At the HSEsol level, a (001) slab of cobalt phosphoselenide (space group P2_13, #198) (11.0 Å film) shows an IP of 5.63 eV.
At the DFT (LDA) level, a (010) slab of AlIn2As2Sb (space group Cm, #8) (6.5 Å film) shows an IP of 5.07 eV.